(110) face of silicon capped with hydrogen atoms, reaction SiH3(g) + H* → SiH4(g) (abstraction by a radical) at a surface Si atom, 1.25 nm² supercell; HSE06-D3(BJ)//r²SCAN+rVV10 with a CCSD(T) cluster correction (remark: r2SCAN+rVV10 missed its lab check on barriers; no saddle was found; the barrier from the intact adsorbed state is unknown); overall kinetic barrier for reaction and desorption (largest cumulative climb between any state and a later one) 0.19 eV
hydrogen interstitial (H_i) in amorphous Ga-Zn oxide with Ga:Zn = 1:1, realization no. 7 of the 162-atom cell; HSE06 + transition-state theory with r²SCAN prefactors (remark: a learned potential made the glass; the activation energy is too high, to judge by measurements); lg(D / cm² s⁻¹) at 100 °C, Fermi level at EC, with trapping at charge -1 -18.9; lg(D / cm² s⁻¹) at 200 °C, Fermi level at EC, with trapping at charge -1 -15.2; lg(D / cm² s⁻¹) at 300 °C, Fermi level at EC, with trapping at charge -1 -12.8; lg(D / cm² s⁻¹) at 400 °C, Fermi level at EC, with trapping at charge -1 -11.1
amorphous SiO2 bearing 4.1 OH groups per square nanometer, C atom (in a molecule with no bond to the surface; bonded to H and 2 N; C-N 1.33 Å) of intact adsorbed 1,2,4-triazole, adsorbed at a surface density of 0.69 × 10¹⁴ per cm²; r²SCAN ΔSCF on r²SCAN+rVV10 geometries (remark: not checked against measurements; one small patch, and a learned potential made the glass; the surface is metastable, as it has a lower form); core-level C 1s binding-energy shift (relative to C bonded to H and 2 N in gaseous triazole, 1.32 and 1.34 Å from its heavy neighbours) 0.12 eV; initial-state part of the C 1s shift (relative to C bonded to H and 2 N in gaseous triazole, 1.32 and 1.34 Å from its heavy neighbours) 0.93 eV; final-state (screening) part of the C 1s shift (relative to C bonded to H and 2 N in gaseous triazole, 1.32 and 1.34 Å from its heavy neighbours) -0.81 eV
Ta(110) (clean surface), reaction BuSH → SH* + C4H9* (BuSH = butanethiol), surface cell area 1.23 nm²; r²SCAN+rVV10; dTS(C–S) of the bond cleaved in the reaction 2.20 angstrom; lower bound on the imaginary frequency of the transition state 243 cm⁻¹
thermal ALD of RhAl on Al/Rh-terminated RhAl(110) from Rh(CH2CHCH2)(CO)2, then Al(CH3)2Cl, then H2, doses: 10 Pa for 2 s then 100 Pa for 10 s then 100 Pa for 10 s, with 5 s purges; a mean-field microkinetic model on rev-vdW-DF2 (worse than guessing on published processes) (remark: this model missed its lab check; the model has no sink for the precursor's carbon, so any that stays limits growth; self-limited growth, with solid Al2O3 favoured); net GPC (Al, 100 °C) 1.3 atoms/nm²; net GPC (Rh, 100 °C) 1.3 atoms/nm²
beta-silicon nitride, missing Si atom paired with an O interstitial defect, charge +3, spin 1/2, about C1 symmetry, nucleus: N with 2 N at 1.35 to 1.36 Å and 1 O at 1.37 Å, part of the defect and with the most spin; DD-PBE0 on HSE06 geometries; a_iso(¹⁴N) 63.1 MHz; dipolar hyperfine coupling T of ¹⁴N (A∥ = A_iso + 2T) 31.1 MHz; ¹⁴N quadrupole coupling constant e²qQ/h -5.67 MHz; N↑ − N↓ in the atom's Voronoi cell 0.467 electrons
bare Si0.5Ge0.5(100) slab with surface dimers buckled in a p(2 × 2) pattern, surface Si atom (bonded to 3 Ge; 0.9 Å below the surface's top heavy atom); r²SCAN on r²SCAN+rVV10 geometries (remark: one random arrangement of the alloy; less sure, as electrons probably drifted into a level that the hole pulls down); Bader charge on Si in the core-hole state, including the charge of the hole -0.48 e
Ru(0001)-(2×2) with 0.25 ML of O in hcp sites, surface Ru atom (bonded to H and 9 Ru; 1.2 Å below the adsorbate-free surface's top heavy atom) beside the adsorbed product of the step NH3 → NH2* + H* (NH3 dissociates at a bond to H), adsorbed at a surface density of 0.99 × 10¹⁴ per cm²; r²SCAN on r²SCAN+rVV10 geometries (remark: the product may have lower forms); Ru Bader charge (ground state) 0.04 e; Bader charge on Ru in the core-hole state, including the charge of the hole -0.25 e